Simulation summary

crystal & symmetry & system & method & remark & result & experiment \\
\hline
Li2MgZrO4 & I-4m2 & +1.6% uniaxial strain along [001] & rigid-ion Morse (force field) & without LO-TO splitting & top optical phonon 835 cm⁻¹ & - \\
tetragonal MoO$_2$ & - & - & GGA-PBEsol & - & density of states within about 0.2 eV of the Fermi level 0.453 states/eV per atom; spin polarisation near the Fermi level 36.95 %; largest spin moment on one atom 1.401 μB & - \\
In$_2$Ga$_2$AlN$_5$ & C222$_1$ & -1% [010] uniaxial strain & GGA-PBE & - & volume 13.1 Å³ per atom & - \\
Sn3SSeTe & I4mm & - & GGA-PBEsol & - & density 6.036 g/cm³; mean distance to the nearest neighbour 2.837 Å; lattice constant a 4.252 Å; lattice constant c 18.10 Å; mean distance from the Sn site to its first shell of neighbours 2.986 Å & - \\
PbO & - & sheet, -3% uniaxial strain in its plane, at right angles to a shortest lattice vector & HSE06@PBE & - & ionization potential 5.40 eV & - \\
ordered MoS$_{1.5}$Se$_{0.5}$ & P3m1 & - & GFN1-xTB (tight binding) & doubtful: it relaxed to a cell whose proportions differ from the given one's by over 8% & bulk modulus 50 GPa & - \\
Pb$_2$MgS$_2$Se & P$\bar{3}$m1 & +3% (0001) biaxial strain, out-of-plane dimension fixed & GGA-PBEsol & without LO-TO splitting & top optical phonon 225 cm⁻¹ & - \\
Mo$_3$IrO$_8$ & R$\bar{3}$ & - & LDA & - & density of states within about 0.4 eV of the Fermi level 0.599 states/eV per atom; spin polarisation near the Fermi level 19.25 %; largest spin moment on one atom 0.976 μB & - \\
In$_2$GaYN$_4$ & Pm & pressure: 3 GPa & r²SCAN & - & longest distance from Y to its first shell of neighbours 2.293 Å; change in volume -2.054 % & - \\
Zn$_4$SSe$_2$Te & I$\bar{4}$ & - & Stillinger-Weber (force field) & - & lowest optical phonon at the zone centre (negative if imaginary) 113.2 cm⁻¹ & - \\
Co$_2$NiPtGe$_2$Si$_2$ & I4mm & - & GGA-PBEsol & - & density 9.384 g/cm³; mean distance to the nearest neighbour 2.390 Å; lattice constant a 4.558 Å; lattice constant c 19.52 Å & - \\
GeSi2N4 & Pm & +1% biaxial strain in the (100) plane & HSE06@PBE & - & calculated smallest direct gap 5.045 eV & - \\
MgTe & P6$_3$mc & - & PET-MAD-S 1.6 (machine-learned potential) & - & lowest optical phonon at the zone centre (negative if imaginary) 32.34 cm⁻¹ & - \\
wurtzite ZnSe & P63mc & - & HSE06@PBE & - & calculated band gap 2.43 eV & band gap 2.8 eV (wurtzite, 300 K, direct) \\
CsBa & C2/m & +0.5% [010] uniaxial strain & PET-MAD-S 1.6 (machine-learned potential) & - & volume 85.8 Å³ per atom & - \\
TiGa$_3$N$_4$ & Pm$\bar{3}$m & - & SevenNet-0 (machine-learned potential) & - & longitudinal speed of sound in a polycrystal 7.404 km/s; transverse speed of sound in a polycrystal 4.074 km/s; elastic Debye temperature 631.8 K & - \\
CaTaNb$_2$O$_6$ & Amm2 & - & GGA-PBEsol & - & energy of formation -2.38 eV per atom & - \\
BaSb$_2$Te$_4$ & - & nanosheet & r²SCAN & - & ionization potential 5.57 eV & - \\
Al$_5$BN$_6$ & R3 & +2.4% [0001] uniaxial strain & HSE06@PBE & - & calculated band gap 5.72 eV & - \\
Sr$_2$HfGeO$_6$ & Fm$\bar{3}$m & - & GW (G0W0@PBE) & - & calculated band gap 5.94 eV & - \\
Sn$_2$SiGe$_3$ & P3m1 & +0.75% (0001) biaxial strain & GFN1-xTB (tight binding) & - & energy relative to the unstrained cell 1.079 meV/atom; mean in-plane stress, positive in tension 0.866 GPa & - \\
GaBNAs & P-6m2 & - & HSE03 & - & calculated smallest direct gap 0.375 eV & - \\
W$_3$MoSe$_6$Te$_2$ & P3m1 & -1.5% (0001) biaxial strain & MACE-MPA-0+D3(BJ) (machine-learned potential) & - & volume 21.1 Å³ per atom & - \\
Nb2SiC & P4/mmm & - & GGA-PBE & - & density of states within about 0.2 eV of the Fermi level 0.528 states/eV per atom; mean Fermi velocity 5.656 10⁵ m/s & - \\
InLiO & P4/mmm & - & GGA-PBEsol & - & volume 13.2 Å³ per atom & - \\
ordered Mg$_{0.5}$Cd$_{0.5}$Cl$_2$ & - & nanosheet, uniaxial strain of +1% in the sheet plane, transverse to the shortest primitive vector & HSE & - & ionization potential 8.81 eV & - \\
Sc4AlGaN6 & C2 & on the lattice of Sc4AlInN6 & GGA-PBE & - & hole mass (harmonic mean over directions) 0.462 m_e & - \\
ordered Hg$_{0.5}$Zn$_{0.5}$S & P6$_3$mc & +1.6% [11$\bar{2}$0] uniaxial strain & r²SCAN & - & calculated band gap 0.76 eV & - \\
AuCu$_2$Sn & Amm2 & -1% (001) biaxial strain & GGA-PBE & - & lattice constant a 4.309 Å; lattice constant b 5.887 Å; lattice constant c 10.43 Å; density 11.12 g/cm³; mean distance to the nearest neighbour 2.705 Å; shortest distance from Sn to its first shell of neighbours 2.782 Å & - \\
AgInSSe & R3m & - & GGA-PBEsol & - & density 6.806 g/cm³; mean distance to the nearest neighbour 2.705 Å; lattice constant a 3.848 Å; lattice constant c 19.05 Å; mean distance from the Ag site to its 6 nearest neighbours 2.746 Å & - \\
Zr$_2$NiAuIn & Cmmm & - & revPBE & - & lowest optical phonon at the zone centre (negative if imaginary) 66.96 cm⁻¹ & - \\
ordered Sn$_{0.5}$Ge$_{0.5}$S & Pmn2$_1$ & +1.5% [001]/[010] shear strain & LDA & - & calculated band gap 0.73 eV & - \\